Calculated properties

We ran r2SCAN+rVV10 on a slab of Pca2_1 Hf0.5Zr0.5O2(111) in contact on both sides with the (111) surface of short-circuited platinum electrodes (6 cation planes thick, ordered alloy, fcc Pt strained to fit the film, abrupt single-domain model, polarization counted from cubic fluorite, with 1 O added for each outermost cation at its top interface, polarized away from the top interface, at the interface that the polarization points away from) (remark: not checked against measurements; an electrode reconstructed) and found that its number of contacts from film O to electrode Pt, normalized by interface area is 30.9 per nm², its d_min(O_film–Pt_electrode) is 1.97 Å, its average O(film)–Pt(electrode) contact distance is 2.07 Å, its number of contacts from film Hf to electrode Pt, normalized by interface area is 4.4 per nm², its d_min(Hf_film–Pt_electrode) is 2.92 Å and its average Hf(film)–Pt(electrode) contact distance is 3.04 Å.

We ran r2SCAN+rVV10 on a T-phase (P4mm) BaTiO3 (001) layer between two grounded Pt (001) contacts (17 cation planes thick, ending in TiO2, fcc Pt strained to fit the film, abrupt single-domain model, with Nb in place of all the outermost cations at its top interface, polarized toward the top interface, reached by spontaneous reversal from the opposite polarity, at the interface that the polarization points away from) (remark: not checked against measurements) and found that its number of contacts from film O to electrode Pt, normalized by interface area is 12.7 per nm², its d_min(O_film–Pt_electrode) is 2.09 Å, its average O(film)–Pt(electrode) contact distance is 2.11 Å, its number of contacts from film Ti to electrode Pt, normalized by interface area is 25.4 per nm², its d_min(Ti_film–Pt_electrode) is 2.93 Å and its average Ti(film)–Pt(electrode) contact distance is 2.94 Å.